With PBEsol, we obtain for Si4GeSn3 [R3m] (+1% biaxial strain in the (0001) plane) a volume of 25.7 Å³/atom.
With r2SCAN, we obtain for HfTiAl2 [P4/mmm] a lowest zone-centre optic mode frequency (negative when imaginary) of 216.4 cm^-1.
Calculations on GaIn₃Mg₂O₈ [R3̄m] with PBEsol yield a lowest zone-centre optic mode frequency (negative when imaginary) of 84.49 cm^-1, an orientationally averaged electronic relative permittivity εr,∞ of 4.010, a directionally averaged long-wavelength refractive index of 2.002 and a ne − no of 0.003.
With HSE06, we obtain for Br₆IrLiRb₂ [P3̄m1] (biaxial ε∥ = +2.4%, (112̄0) plane) a calculated band gap of 3.20 eV.